First-principles data

BaHfF6 (R-3) / r²SCAN / formation energy from the elements -4.19 eV per atom
BeAlB₂ (beryllium aluminum boride) (P6mm) / r²SCAN / formation energy from the elements 0.13 eV per atom
CeHf₃N₅ (cerium hafnium nitride) (Cmcm) / GGA-PBE / formation energy from the elements -1.65 eV per atom
BaCuAs (barium copper arsenide) (P6̄m2) / r²SCAN / formation energy from the elements -0.90 eV per atom
ZrNbBe₄ intermetallic (F4̄3m) / r²SCAN / formation energy from the elements -0.14 eV per atom
Mn₃Ni intermetallic (Fm3̄m) / r²SCAN / formation energy from the elements -0.12 eV per atom
AgAuBr4 (C2/c) / r2SCAN+rVV10 / formation energy from the elements -0.25 eV per atom
Mn₂MoO₄ (manganese molybdenum oxide) (C2/m) / r2SCAN+U / formation energy from the elements -1.90 eV per atom